{"formula": "CaYPt2", "sg": "Fm-3m", "case": "Ir on the Pt site (Ir_Pt), substituted fraction x = 1/16", "xc": "DFT (LDA)", "near-Fermi-level density of states (DOS, window half-width ≈ 0.4 eV) [states/eV per atom]": 0.417}
{"formula": "MgVRu2", "sg": "P4/mmm", "case": "neutral Ru vacancy, 32-atom cell", "xc": "r2SCAN+rVV10", "near-Fermi-level density of states (DOS, window half-width ≈ 0.4 eV) [states/eV per atom]": 0.665}
{"formula": "YNi2Al2(100) surface", "sg": "I4/mmm", "case": "8.1 Å thick film", "xc": "DFT-HSE06", "calculated Eg [eV]": 0.00}
{"formula": "Co2CuAl3(101) surface", "sg": "P4/mmm", "case": "5.4 Å thick film", "xc": "DFT-r2SCAN", "remark": "doubtful: the cells may be in different spin or electronic states, so their differences needn't come from the stated change", "near-Fermi-level density of states (DOS, window half-width ≈ 0.2 eV) [states/eV per atom]": 0.320}
{"formula": "LaTaSi3", "sg": "P63/mmc", "xc": "PET-OMAD-S (machine-learned potential)", "remark": "without LO-TO splitting", "highest-frequency Γ mode without LO–TO splitting [cm^-1]": 498}
{"formula": "GaF3", "sg": "Cmcm", "case": "neutral F vacancy (site 2 of 4), 24-atom cell", "xc": "DFT-r2SCAN", "net spin magnetic moment per cell [μB]": 1, "maximum site-projected spin moment [μB]": 0.078}
{"formula": "NbAu2(001) surface", "sg": "Cmcm", "case": "4.8 Å thick film", "xc": "DFT-r2SCAN", "near-Fermi-level density of states (DOS, window half-width ≈ 0.2 eV) [states/eV per atom]": 0.386}
{"formula": "ZnSn2Bi(11-20) surface", "sg": "R3m", "case": "6.5 Å thick film", "xc": "DFT-HSE06", "remark": "doubtful", "near-Fermi-level density of states (DOS, window half-width ≈ 0.2 eV) [states/eV per atom]": 0.231}